| Crystal | Symmetry | Case | Method | Atomic volume [A^3/atom] |
|---|---|---|---|---|
| vanadium pentasulfide | P2/m | at 3 GPa | r²SCAN+rVV10 | 20.2 |